Computed values

diamond-cubic Ge (space group Fd-3m), C on Ge's site next to interstitial H, at the measured lattice, charge 0, spin 1/2, about C3v symmetry, nucleus: Ge with 4 Ge at 2.44 to 2.45 Å, 5.98 Å from the atom with the most spin, mean of 3 alike / HSE06 (remark: the isotropic part lacks core polarization) / ⁷³Ge principal hyperfine coupling constant of smallest magnitude -9.61 MHz / ⁷³Ge hyperfine principal value A2 (ordered by magnitude) -9.87 MHz / largest-magnitude principal value of the ⁷³Ge hyperfine tensor -13.3 MHz